According to r²SCAN+rVV10, KAs₂Te (P2₁/m, #11) has a mass density of 4.14 g/cm^3, an energy above the lowest-energy combination of other phases of -6 meV per atom and an atomisation energy per atom of 2.91 eV atom⁻¹. At the DFT (PBE) level, Fe2RuSi2 (C2/m) shows a mass density of 7.73 g/cm^3, an energy above the lowest-energy combination of other phases of 72 meV per atom, an atomisation energy per atom of 5.55 eV atom⁻¹ and an electronic DOS g(EF) of 0.30 per eV per atom.